DFT results

Cu at the grain boundary of a Σ3 (112)[1-10] symmetric tilt bicrystal of fcc Ir, substituted for Ir, areal solute concentration 2.76 atoms/nm²
functional: DFT-r2SCAN
closest Cu-Ir approach: 2.66 Å
QTAIM (Bader) atomic charge of the Cu solute: 0.40 e
additional expansion perpendicular to the boundary plane vs. the clean boundary: -0.04 Å